DFT results

transition-state theory on HSE06-D3(BJ)//r²SCAN+rVV10 with a CCSD(T) cluster correction predicts that the etch step (*O)3SiF + Cl2(g) → (*O)2SiClF + *OCl (Cl2 breaking the Si-O back bond) on amorphous SiO2 with 4.1 OH per nm² (at the Si that starts bonded to F at 1.58, O at 1.60, O at 1.61 and O at 1.63 Å, whose 1.63 Å bond breaks, 1.45 nm² cell) (remark: r2SCAN+rVV10 missed its lab check on barriers; a lower path may exist; one patch of a glass that a learned potential made; one site of one small amorphous model; the reference surface relaxed to a lower form; the surface is metastable, as it has a lower form) has a decadic logarithm of the barrier-crossing frequency per vacant site in s⁻¹ from the gas at 1 Torr and 25 °C of -55.8, a decadic logarithm of the barrier-crossing frequency per vacant site in s⁻¹ from the gas at 1 Torr and 250 °C of -30.7, a decadic logarithm of the barrier-crossing frequency per vacant site in s⁻¹ from the gas at 1 Torr and 600 °C of -17.3, a log10 k (k in s⁻¹, reaction from the adsorbed state, 25 °C) of -52.7, a log10 k (k in s⁻¹, reaction from the adsorbed state, 250 °C) of -24.8 and a log10 k (k in s⁻¹, reaction from the adsorbed state, 600 °C) of -10.0.
transition-state theory on ωB97M-V//r²SCAN+rVV10 with a CCSD(T) cluster correction gives the reaction SiCl2(g) + Cl* → SiCl3* (insertion in a surface bond) at a surface Si atom on strained Si(001)-2x1:Cl (+3.0% in-plane, negative for compression) (A = 2.51 nm² per surface cell) (remark: not checked against measurements) a log10 of the number of barrier crossings per second per free site from the gas at 1 Torr, 400 °C of -0.9, a log10 of the number of barrier crossings per second per free site from the gas at 1 Torr, 600 °C of -0.4, a log10 of the number of barrier crossings per second per free site from the gas at 1 Torr, 800 °C of 0.0, a log10 of the number of barrier crossings per second per free site from the gas at 1 Torr, 1000 °C of 0.3, a log10 of the surface reaction rate constant in s⁻¹, starting from the adsorbed state, at 400 °C of 8.0 and a log10 of the surface reaction rate constant in s⁻¹, starting from the adsorbed state, at 600 °C of 8.8.